Computed values

Al4AsSb3 (P3m1), (11-20) surface, 4.3 Å film / HSE06 / mean NN distance 2.534 Å / distance between the top and bottom atomic planes of the slab 2.793 Å / smallest interatomic separation 2.397 Å